## cubic YAs in F-43m
DFT-r2SCAN results
total magnetic moment per atom: 0.00 Bohr magnetons per atom

## tetragonal ordered MgSn0.5Ge0.5Sb2 in I-4
DFT-HSE06 results
total magnetic moment per atom: 0.00 Bohr magnetons per atom

## tetragonal KPb4LaSe6 in I41/amd
r2SCAN+rVV10 results
total magnetic moment per atom: 0.00 Bohr magnetons per atom

## orthorhombic Gd2AlSbO7 in Imma
DFT-r2SCAN results
total magnetic moment per atom: 0.00 Bohr magnetons per atom

## hexagonal MoBO3 in P63/mmc
DFT-HSE06 results
total magnetic moment per atom: 0.00 Bohr magnetons per atom

## NiRh3Si8 in Pm-3m
DFT-r2SCAN results
total magnetic moment per atom: 0.00 Bohr magnetons per atom

## hexagonal LiVMo2Se6 in P63/mcm
DFT-r2SCAN results
total magnetic moment per atom: 0.00 Bohr magnetons per atom

## orthorhombic Ag2Pd3O9 in Immm
DFT-r2SCAN results
remark: the magnetic order is undecided
total magnetic moment per atom: 0.02 Bohr magnetons per atom

## monoclinic Nd2(XeF2)5(AsF6)6 in C2/m
r2SCAN+rVV10 results
remark: 4f moments left out
total magnetic moment per atom: 0.00 Bohr magnetons per atom

## orthorhombic AlSnF5 in P212121
DFT-r2SCAN results
total magnetic moment per atom: 0.00 Bohr magnetons per atom

## Tl3VO4 in P63
r2SCAN+rVV10 results
total magnetic moment per atom: 0.00 Bohr magnetons per atom

## orthorhombic CaBi2 in Cmmm
r2SCAN+rVV10 results
total magnetic moment per atom: 0.00 Bohr magnetons per atom

## orthorhombic Ga2OSe2 in Cmc21
r2SCAN+rVV10 results
total magnetic moment per atom: 0.00 Bohr magnetons per atom

## orthorhombic ZnAl2GeSb4 in Pmn21
r2SCAN+rVV10 results
total magnetic moment per atom: 0.00 Bohr magnetons per atom

## FeO in C2/m
DFT-r2SCAN results
total magnetic moment per atom: 0.00 Bohr magnetons per atom

## half-Heusler FeZrTe
r2SCAN+rVV10 results
total magnetic moment per atom: 0.00 Bohr magnetons per atom